DFT results

Calculations on the reaction [C5H7O2]* + Ru(cymene)(chd) → [C5H7O2]Ru(cymene)* + chd (Ru(cymene)(chd) = (1,3-cyclohexadiene)(p-cymene)ruthenium) at a full inhibitor layer of acetylacetone (enol) (bound by Hacac → C5H7O2* + ½ H2; 3.4 per nm²) on TiN(100) (clean surface) (1.78 nm² surface unit cell) with r2SCAN+rVV10 (remark: not checked against measurements; from a constrained structure, not a true saddle; its electronic state is in doubt) yield an Ea from the adsorbed state of 5.44 eV.